Mn₃N₂ in P4/mmm, No. 123, O_N, substitution level 1/16 by r2SCAN → cell length a 2.969 Å, lattice parameter c 12.07 Å, ⟨dNN⟩ (dopant site, 6-fold coordination) 2.128 Å, volume change per atom 0.625 %
Zr2Br5Cl in Amm2 by r2SCAN+D3(BJ) → cell length a 6.236 Å, unit-cell edge length b 11.74 Å, lattice parameter c 6.662 Å
CrMo, (010) slab, thickness ≈ 11 Å, indexed as {110} in the underlying cubic cell by PBEsol → cell length a 3.006 Å, unit-cell edge length b 4.172 Å, mean NN distance 2.507 Å, out-of-plane distance between the outermost atoms 8.579 Å
Zr2Ta3C5 in C2/m, Ge substituting for C (site 3 of 3), 1 in 15 by r2SCAN → cell length a 5.648 Å, unit-cell edge length b 3.261 Å, lattice parameter c 13.44 Å, ⟨dNN⟩ (dopant site, 6-fold coordination) 2.489 Å, volume change per atom 3.878 %
NaCl-type PuSb by PBEsol → cell length a 6.156 Å, density 10.42 g/cm3, mean NN distance 3.078 Å, shortest nearest-neighbor distance 3.078 Å; vs measured: a = 6.24 Å, density 9.86 g/cm³ (fcc)
Y3Ru2In in P4/mmm by r2SCAN → cell length a 3.462 Å, lattice parameter c 10.98 Å
LaPSY in R3m, No. 160, Te_S, substitution level 1/7 by r2SCAN → cell length a 4.114 Å, lattice parameter c 20.39 Å, ⟨dNN⟩ (dopant site, 6-fold coordination) 3.083 Å, volume change per atom 2.419 %
AlAsIn₃P₃ in R3m, No. 160 by r2SCAN → cell length a 4.135 Å, lattice parameter c 81.09 Å